Simulation summary

Within HISS, O interstitial near the GeO2–Ge(001) interface (7.6 Å into the Ge from interface 1, bonded to 2 Ge at charge 0) (remark: one site in one model; shallow levels aren't counted) is found to have a stable charge across the gap of Ge of 0.00 e.